Computed values

Q: What does r2SCAN+SOC give for the (10-10) trigonal NbTi2C3 surface in P-3m1 (d_slab = 5.3 Å)?
A: The density of states within about 0.2 eV of the Fermi level is 0.284 states/eV per atom.

Q: What does PBEsol give for the (11-20) hexagonal ScZn2 surface in P6/mmm (d_slab = 6.4 Å)?
A: The surface energy is 1.7 J/m².

Q: What does r2SCAN give for the (001) cubic TaSn surface in P2_13 (d_slab = 5.4 Å)?
A: The density of states within about 0.2 eV of the Fermi level is 0.633 states/eV per atom.

Task: estimate the r2SCAN+SOC result for orthorhombic SrZnGa2 in Cmcm.
Answer: density of states within about 0.2 eV of the Fermi level 0.319 states/eV per atom

Q: What does PET-OMat-S (machine-learned potential) give for tetragonal FeCuAl in P4/nmm?
A: The elastic constant C44 is 105.4 GPa and the Poisson's ratio (Hill average) is 0.289.

Q: What does PBEsol give for S incorporated on the I sublattice in tetragonal RbKBrI in P4/mmm (substituted fraction x = 1/8)?
A: The substitution energy is 2.8 eV.

Q: What does MACE-MPA-0 (machine-learned potential) give for trigonal CoAg2Cu in P3m1?
A: The shear modulus (Hill average) is 36.06 GPa, the Young's modulus (Hill average) is 97.65 GPa, the elastic constant C11 is 180.1 GPa, the elastic constant C12 is 103.5 GPa, the elastic constant C13 is 66.80 GPa and the elastic constant C33 is 174.2 GPa.

Q: What does r2SCAN give for the (10-10) hexagonal Sc6ZnTe2 surface in P-62m (d_slab = 20.0 Å)?
A: The surface energy is 0.9 J/m².

Task: estimate the vdW-DF result for the (100) orthorhombic NbRuAu surface in Cmcm (d_slab = 7.6 Å) (remark: doubtful: it includes the strain energy of another functional's geometry).
Answer: surface energy 2.0 J/m²

Task: estimate the LDA result for a neutral vacant In site (next to 4 In and 1 Te) in orthorhombic In5Bi2Te in Fmm2 (32-atom host supercell, chemical potentials taken from the elemental phases) (remark: doubtful: it includes the strain energy of another functional's geometry).
Answer: formation energy 0.6 eV

Task: estimate the PBEsol result for neutral interstitial La in trigonal LaCoPoO6 in P312 (27-atom host supercell, chemical potentials taken from the elemental phases).
Answer: formation energy -3.2 eV

Task: estimate the r2SCAN result for substitutional As in hcp Co (substituted fraction x = 1/36).
Answer: lattice constant a 2.478 Å, lattice constant c 4.028 Å, mean distance from the doped site to its 12 nearest neighbours 2.517 Å and change in volume per atom 1.190 %

Task: estimate the PET-OMat-S (machine-learned potential) result for Hf incorporated on the Eu sublattice in hexagonal EuAg5 in P6/mmm (substituted fraction x = 1/6).
Answer: substitution energy 2.5 eV

Q: What does B3PW91 give for MgZn7SeTe7 in Cm?
A: The calculated widest gap near the Fermi level is 2.583 eV and the calculated gap between filled and empty levels is 2.583 eV.

Q: What does rSCAN give for trigonal Pb2SnSSe2 in P-3m1?
A: The calculated widest gap near the Fermi level is 0.277 eV and the calculated gap between filled and empty levels is 0.277 eV.

Task: estimate the PBEsol result for the (10-10) surface of Y3NiAl3Ge2 in P-62m (11.9 Å film).
Answer: surface energy 1.3 J/m²